First-principles data

Calculations on Zr substituting for Ta (site 2 of 2) in K2BaTa3O9 (P-3m1) (1 in 6) with PBEsol yield a ΔE_sub of -1.61 eV. Calculations on Ga substituting for Sn in La3Pd2NiSn3 (P31m) (1 in 9) with HSE06 yield a ΔE_sub of 0.33 eV. With WC, we obtain for a Ga-for-Ge substitution (Ga_Ge) in tetragonal SnGe2As4 (#111) (1/8 substitution) (remark: doubtful: it includes the strain energy of another functional's geometry) a ΔE_sub of -0.03 eV. With PET-OMat-S (machine-learned potential), we obtain for a La-for-Y substitution (La_Y) in 3R delafossite YCuO2 (1/7 substitution) a ΔE_sub of 0.46 eV. Calculations on a Li-for-Pd substitution (Li_Pd) (site 1 of 4) in tetragonal Pd9Au2Zn (#123) (1/18 substitution) with HSE06 (remark: doubtful: it includes the strain energy of another functional's geometry) yield a ΔE_sub of -1.08 eV. With MACE-MPA-0 (machine-learned potential), we obtain for a Co-for-Ru substitution (Co_Ru) (site 1 of 2) in tetragonal Ru4RhAl5 (#123) (1/16 substitution) a ΔE_sub of 0.15 eV. With r2SCAN+SOC, we obtain for Ge substituting for Sb (site 1 of 2) in Sr8Sb5Te (I-4) (1 in 10) (remark: doubtful: it includes the strain energy of another functional's geometry) a ΔE_sub of 2.07 eV. With MACE-MPA-0 (machine-learned potential), we obtain for a La-for-Y substitution (La_Y) (site 1 of 2) in hexagonal YPtAs (#194) (1/12 substitution) a ΔE_sub of -0.28 eV. With PET-OMat-S (machine-learned potential), we obtain for a Si-for-As substitution (Si_As) in tetragonal Pd7CuAs2 (#139) (1/6 substitution) a ΔE_sub of -0.91 eV. With PBEsol, we obtain for a Ti-for-Ta substitution (Ti_Ta) in cubic Ta3Al2C (#213) (1/12 substitution) a ΔE_sub of -0.39 eV. Calculations on a Cu-for-Ni substitution (Cu_Ni) (11-fold site) in hexagonal Ni6HfGe4 (#187) (1/18 substitution) with HSE06 yield a ΔE_sub of 0.68 eV. Calculations on Lu substituting for Sb in Sb2Se2Te (R-3m) (1 in 14) with optB88-vdW yield a ΔE_sub of -3.57 eV. With r2SCAN-L, we obtain for a La-for-U substitution (La_U) in cubic UV2 (#227) (1/8 substitution) (remark: doubtful: it includes the strain energy of another functional's geometry) a ΔE_sub of 1.49 eV. With PBEsol, we obtain for a Li-for-Cu substitution (Li_Cu) (site 3 of 3) in orthorhombic Sr2Cu4AlGe3 (#21) (1/12 substitution) a ΔE_sub of 0.29 eV. Calculations on an As-for-P substitution (As_P) in rhombohedral Rh4SiP (#166) (1/4 substitution) with r2SCAN+D3(BJ)-ATM yield a ΔE_sub of 1.11 eV. Calculations on a P-for-S substitution (P_S) (site 3 of 3) in monoclinic CdHg2S3 (#9) (1/18 substitution) with PET-MAD-S 1.6 (machine-learned potential) yield a ΔE_sub of 1.33 eV. Calculations on a Bi-for-Te substitution (Bi_Te) (site 2 of 3) in trigonal Cd5ZnSe3Te3 (#156) (1/9 substitution) with MACE-MPA-0 (machine-learned potential) yield a ΔE_sub of 1.47 eV. Calculations on As substituting for S (site 3 of 8) in NbWS4 (R3m) (1 in 24) with rVV10 (remark: doubtful: it relaxed to a cell whose proportions differ from the given one's by over 8%) yield a ΔE_sub of 2.29 eV. Calculations on a Zn-for-Mn substitution (Zn_Mn) in monoclinic Na3Mn2SbO6 (#12) (1/6 substitution) with PBEsol yield a ΔE_sub of -0.32 eV. Calculations on a Sn-for-Ge substitution (Sn_Ge) in orthorhombic Sr2Rh5Ge4 (#69) (1/12 substitution) with r2SCAN yield a ΔE_sub of 0.27 eV. Calculations on a Mo-for-Fe substitution (Mo_Fe) (next to 12 Ni) in orthorhombic MnFe3Ni8 (#22) (1/9 substitution) with r2SCAN+rVV10 (remark: doubtful: it includes the strain energy of another functional's geometry) yield a ΔE_sub of 0.56 eV. With r2SCAN, we obtain for Cd substituting for Mn in MnNi3 (P63/mmc) (1 in 6) a ΔE_sub of 1.50 eV. With r2SCAN+rVV10, we obtain for an Ag-for-Pt substitution (Ag_Pt) in tetragonal Ti2Pt (#139) (1/9 substitution) a ΔE_sub of 2.24 eV. With r2SCAN, we obtain for Pb substituting for Sn in HfCuSn (I4/mmm) (1 in 10) a ΔE_sub of 0.83 eV.